Computed values

crystal & system & method & remark & shortest center-to-ligand Ta-F distance [Å] & max. central atom-ligand distance d(Ta-F) [Å] & Ta–N distance [Å] & smallest ∠(F–Ta–F) [degrees] & maximum F–Ta–F valence angle [degrees] & smallest angle subtended at tantalum by its fluorine and nitrogen neighbours [degrees] \\
\hline
gaseous TaF4(NiPr2)⁺ & doublet, cation of: (diisopropylamido)tetrafluorotantalum & ωB97X-D3(BJ) & the ion is at best metastable & 1.823 & 1.866 & 2.162 & 96 & 159 & 80 \\